First-principles data

Q: What does r2SCAN+rVV10 give for the (110) face of LiCuGa2S4 (lithium copper gallium sulfide) (I-4)?
A: The surface energy per unit area is 0.7 J/m².

Q: What does r2SCAN+rVV10 give for ZnCN2 (I-42d)?
A: The incompressibility is 81 GPa.

Q: What does HSE06 hybrid DFT give for In4GeBi2Te (I-42m)?
A: The calculated band gap Eg is 0.0 eV.

Task: estimate the r2SCAN+rVV10 result for HfNI (R-3m).
Answer: net spin moment 0.0 μ_B/atom